1. tetragonal CrGaAl in P4₂/mmc, tetragonal: r2SCAN L* (CIELAB colour) 76, CIE 1976 a* coordinate -1, CIELAB yellow-blue coordinate b* -8, C* value in CIELAB color space 9
2. Sc4Pd3Sn in R-3m: r2SCAN L* (CIELAB colour) 69, CIE 1976 a* coordinate 4, CIELAB yellow-blue coordinate b* 6, C* value in CIELAB color space 8
3. tetragonal Ba₄CaZn₅ in P4/mmm, tetragonal: r2SCAN L* (CIELAB colour) 81, CIE 1976 a* coordinate -3, CIELAB yellow-blue coordinate b* -3, C* value in CIELAB color space 4
4. tetragonal Pd₆GaTe in P4/mmm, tetragonal: r2SCAN L* (CIELAB colour) 84, CIE 1976 a* coordinate 1, CIELAB yellow-blue coordinate b* 1, C* value in CIELAB color space 1
5. tetragonal Pt₃AuZn₂ in P4/mmm, tetragonal: r2SCAN L* (CIELAB colour) 82, CIE 1976 a* coordinate -1, CIELAB yellow-blue coordinate b* 6, C* value in CIELAB color space 6
6. orthorhombic CaPd₂Zn₁₀ in Fmmm, orthorhombic: r2SCAN L* (CIELAB colour) 89, CIE 1976 a* coordinate 1, CIELAB yellow-blue coordinate b* 7, C* value in CIELAB color space 7
7. tetragonal Ti₃Tc₂Ag in P4/mmm, tetragonal: r2SCAN L* (CIELAB colour) 80, CIE 1976 a* coordinate -3, CIELAB yellow-blue coordinate b* -2, C* value in CIELAB color space 4
8. monoclinic Sr₂CuGa in P2₁/m, monoclinic: r2SCAN L* (CIELAB colour) 74, CIE 1976 a* coordinate 9, CIELAB yellow-blue coordinate b* 7, C* value in CIELAB color space 12
9. hexagonal CeIrGeH in P-6m2, hexagonal: r2SCAN L* (CIELAB colour) 77, CIE 1976 a* coordinate 7, CIELAB yellow-blue coordinate b* 4, C* value in CIELAB color space 8
10. MnPt2Cu in P4/mmm: r2SCAN L* (CIELAB colour) 80, CIE 1976 a* coordinate 1, CIELAB yellow-blue coordinate b* -3, C* value in CIELAB color space 3
11. hexagonal ErRh₃Si₂ in P6/mmm, hexagonal: r2SCAN L* (CIELAB colour) 84, CIE 1976 a* coordinate -8, CIELAB yellow-blue coordinate b* 19, C* value in CIELAB color space 20
12. LaPt4Sn in F-43m: r2SCAN L* (CIELAB colour) 81, CIE 1976 a* coordinate -3, CIELAB yellow-blue coordinate b* 1, C* value in CIELAB color space 3
13. rhombohedral Ir₃PtB₃ in R-3, rhombohedral: r2SCAN L* (CIELAB colour) 78, CIE 1976 a* coordinate 1, CIELAB yellow-blue coordinate b* 7, C* value in CIELAB color space 7
14. monoclinic Pt₂Ge₃ in P2₁/m, monoclinic: r2SCAN L* (CIELAB colour) 79, CIE 1976 a* coordinate 1, CIELAB yellow-blue coordinate b* 2, C* value in CIELAB color space 2
15. Ti6Nb2Mo in P-3m1: r2SCAN L* (CIELAB colour) 76, CIE 1976 a* coordinate 2, CIELAB yellow-blue coordinate b* 2, C* value in CIELAB color space 2
16. Heusler Co₂TaGa: r2SCAN L* (CIELAB colour) 77, CIE 1976 a* coordinate -4, CIELAB yellow-blue coordinate b* 0.00, C* value in CIELAB color space 4